Simulation summary

r2SCAN run on Ce5Fe2B6 in R-3m finished: magnetization M = 0.07 μ_B/atom
r2SCAN+rVV10 run on starkeyite (MgSO4·4H2O) finished: ΔEf = -1.46 eV/atom; vs experimental value: formation enthalpy -596.7 kcal/mol for MgSO4(H2O)4 (298 K)